Computed values

According to DFT (PBE), Ge2Sb2Te5 (Cm) has an average volume per atom of 32 Å3/atom.

According to DFT (PBE), La2CF (R-3m) has a density of states N(E) averaged over approximately EF ± 0.2 eV of 0.366 states/eV per atom and an average band velocity magnitude at EF of 5.569 10⁵ m/s.

At the DFT (PBEsol) level, IrPdNi2Si2Ge2 (Pm) shows a heat of formation of -0.5 eV atom⁻¹.

At the DFT (PBEsol) level, NaCl-type GdS (under biaxial strain of +3% in the (11-20) plane) shows a maximum local spin moment of 6.722 μB, an elastic strain energy of 19.56 meV per atom and an average in-plane stress (σxx + σyy)/2 (tensile > 0) of 4.806 GPa.

According to MACE-MPA-0 (machine-learned potential), MnCoGeSi (P2_1) (under biaxial strain of +2% in the (001) plane) has an average volume per atom of 12 Å3/atom.

According to PBE+D3(BJ), SnCdO2 (P4mm) (P = 6 GPa) (remark: doubtful: the gap is so narrow that the bands may be inverted) has a CBM effective mass of 0.67 mₑ.

According to rev-vdW-DF2, TiMo3Te8 (P-6m2) has a heat of formation of -0.3 eV atom⁻¹.

According to DFT (PBE), CsCu2I3 (Cmcm) (under biaxial strain of +0.75% in the (010) plane) has a computed Eg (direct) of 2.028 eV.

According to WC, CrFeGa2 (P4/mmm) (uniaxially strained by +2.4% along [110]) has a computed band gap of 0.0 eV.

At the DFT (PBE) level, CuInW2O8 (P2) shows a heat of formation of -1.9 eV atom⁻¹.

According to SCAN, CsCl-type RuSi has an average volume per atom of 12 Å3/atom.

According to SevenNet-l3i5 (machine-learned potential), BaSrAs (I4/mmm) has a bulk modulus K of 23 GPa.